Simulation summary

With r2SCAN meta-GGA, we obtain for a Hg-for-Mg substitution (Hg<sub>Mg</sub>) (site 4 of 4) in MgS (space group P6<sub>3</sub>mc) (1 in 24) a calculated maximum bandgap in the neighbourhood of the Fermi energy of 3.295 eV and a calculated electronic gap between occupied and empty levels of 3.295 eV. With GGA-PBEsol, we obtain for Mn substituting for Si in Ge5Si (space group P63mc) (1 in 6) (remark: doubtful: the moment doesn't fit the electron count, so bands are partly filled on this k-mesh) a M<sub>tot</sub> per cell of 3.251 μB and a largest local spin magnetic moment μ<sub>spin</sub> of 3.338 μB. Calculations on the (100) surface of Si5C2Ge3 (space group I-4m2) (5.4 Å film) with rev-vdW-DF2 yield a density of electronic states g(E) within roughly 0.2 eV on either side of the Fermi level of 0.407 states/eV per atom. Calculations on a Cd-for-Al substitution (Cd<sub>Al</sub>) in CsCl-type IrAl (1 in 16) with MACE-MPA-0 (machine-learned potential) yield a substitution energy E<sub>sub</sub> of 2.72 eV.